InGaB2P2Sb2 in P3m1 (3 + 3 superlattice) was studied in PET-MAD-S 1.6 (machine-learned potential), where its formation energy equals -0.03 eV atom⁻¹.

NbMoSe2S2 in Cm (1 + 1 superlattice) was studied in PBE+D3(BJ), where its V/N equals 18.8 A^3/atom.